compound	case	theory	remark	result
adsorbed Si<sub>3</sub>H<sub>8</sub> splitting into adsorbed SiH<sub>3</sub>SiH<sub>2</sub> and adsorbed SiH<sub>3</sub> on the Si-terminated (111) facet of NiSi<sub>2</sub>, precovered with 5.2 CH<sub>2</sub>CHCH<sub>2</sub> nm⁻²	simulation cell of 1.15 nm² in the surface plane	RPBE//rev-vdW-DF2	the layer has a lower arrangement that the search missed; the surface itself rearranges; the search may have missed a lower arrangement of the layer; no saddle, and the path may rise further	E<sub>a</sub>,app along the proposed path (gas-phase reactant as reference) 3.42 eV
amorphous In-Zn oxide (In:Zn = 2:1)	O atom (bonded to 2 In and 1 Zn; 2.83 Å from the defect) at interstitial H (charge -1; as a hydroxyl; nearest metals In at 2.6 Å, In at 2.8 Å, In at 2.8 Å, In at 2.8 Å and In at 3.2 Å)	r2SCAN	not checked against measurements; a learned potential made the glass; it may ionize in a larger cell; metals trap two of the electrons, and in HSE06 such forms are almost never as stable as charge +1; includes a lasting rearrangement of the glass; without the cell's charged background, about 0.2 eV higher per unit of positive charge; with the core hole its sign may differ	initial-state O 1s core-level binding energy shift relative to the O average in the defect-free film -0.05 eV; O 1s binding energy shift without final-state effects, relative to the same atom in the absence of the defect 0.01 eV